Computed values

Crystal  Symmetry  System  Theory  Result
Mo3TiSe6Te2  Imm2  +0.75% biaxial strain in the (010) plane  rev-vdW-DF2  average volume per atom 22.1 Å^3/atom
CuAuLi8  I41/a  -0.5% biaxial strain in the (001) plane  LDA+SOC  average DOS within approximately ±0.4 eV of the Fermi level 0.353 states/eV per atom; E_strain 0.065 meV/atom; mean in-plane stress σ_∥ (positive = tensile) -0.223 GPa
Cd5S3SeTe  R3m  at 8 GPa  rSCAN  average DOS within approximately ±0.2 eV of the Fermi level 0.101 states/eV per atom
ZnMg2Sb2  Ibam  -  PBEsol  average DOS within approximately ±0.2 eV of the Fermi level 0.177 states/eV per atom